Calculated properties

KYCdCl6 [P-31c]
functional: r²SCAN+rVV10
conduction-band effective mass: 1.10 m₀